DFT results

compound & space group & functional & elastic constant C$_{44}$ [GPa] & ν$_H$ \\
\hline
Pt$_5$Ni$_2$Si$_2$Ge$_2$ & P3m1, No. 156 & PET-OMat-S (machine-learned potential) & 6.66 & 0.442 \\